First-principles data

## NaCa2MnCl8 (P2/m)
r2SCAN+U+rVV10 results
E(VB) − E(VB−1) in the spin channel of the valence-band maximum: 0.00 eV

## YFeTeO6 (P-31c)
r2SCAN+U results
E(VB) − E(VB−1) in the spin channel of the valence-band maximum: 0.00 eV

## CuSnTeO6 (C2/c)
DFT (r2SCAN) results
E(VB) − E(VB−1) in the spin channel of the valence-band maximum: 0.00 eV

## Mg14NiCoO16 (Pmmm)
r2SCAN+U results
E(VB) − E(VB−1) in the spin channel of the valence-band maximum: 0.01 eV